Calculated properties

## Al2PAs in P-4m2, tetragonal
GLLB-SC results
calculated E_g (direct): 2.541 eV

## Bi3S3O2 in I4/mmm, tetragonal, -1.5% uniaxial deformation along [100]
r²SCAN+D3(BJ)-ATM results
E_strain: 1.491 meV/atom
σ (uniaxial, tension positive): -1.544 GPa

## Al2SrO4 in C2, monoclinic, +1.5% equibiaxial strain in (010), other strain components zero
r²SCAN results
total (electronic + ionic) dielectric constant: 11.9

## Pt2Sn2S4Te3Se in Cm, monoclinic
SCAN+rVV10 results
remark: doubtful: it includes the strain energy of another functional's geometry
mixing energy relative to SnPtS2Te2 and SnPtS2Se2 in the P2/m structure: 2.716 meV/atom